DFT results

Formula; System; Theory; Remark; Decadic logarithm of the uptake rate ratio r(Cu(110))/r(SiO2) at 150 °C
pair of bare Cu(110) and, as its reference, amorphous SiO2 with 4.1 OH/nm²; initial uptake of HfCl4 with no inhibitor, precursor gas at 10 Pa; transition-state theory on optB88-vdW//r²SCAN+rVV10 (no better than guessing on published processes); "r2SCAN+rVV10 missed its lab check on sticking probabilities; first steps on ideal surfaces, not a film's selectivity; one patch of a glass that a learned potential made; the slab has a lower form; this approach missed its lab check on selectivity; uptake on Cu(110) may be too high"; 0.0